Cs2Ag2TiTe4 (P42/mcm); LDA; mean electron mass: 0.79 m_e
ZrSiC2 (P6_3mc), (0001) in-plane biaxial strain of -3%; revPBE; mean electron mass: 0.45 m_e
Na2MoO4 (disodium molybdate) (Cmcm); GGA-PBE (remark: doubtful); mean electron mass: 4.98 m_e
K2WO4 (potassium wolframate) (C2/m); r²SCAN; mean electron mass: 2.11 m_e
KLaSn2O6 (P4/mmm), +2% uniaxial strain along [001]; LAK; mean electron mass: 0.26 m_e
Sc3AlO6 (Cm), +0.8% axial strain in the [010] direction; GGA-PBE; mean electron mass: 1.67 m_e
WMoS3Te (P2_1/m); LDA (remark: doubtful); mean electron mass: 0.57 m_e
rhombohedral molybdenum(IV) sulfide; GFN1-xTB (tight binding) (remark: doubtful: it relaxed to a cell whose proportions differ from the given one's by over 8%); mean electron mass: 0.80 m_e; vs experiment: MoS2 (P63/mmc): electron mass 0.85 m_e (approximate, electron-doped surface layer, density of order 1e13 cm-2, ARPES)
InGa2Al2As5 (Cm), (001) in-plane biaxial strain of +2%; r²SCAN; mean electron mass: 0.07 m_e
ordered W0.5Mo0.5O2 (P-3m1); GGA-PBE; mean electron mass: 0.64 m_e
MnTiO3 (manganese(II) titanate) (R3c), +3% (0001) biaxial strain, out-of-plane dimension fixed; GGA-PBE (remark: doubtful); mean electron mass: 2.70 m_e
monoclinic bismuth trioxide; r²SCAN (remark: doubtful); mean electron mass: 1.03 m_e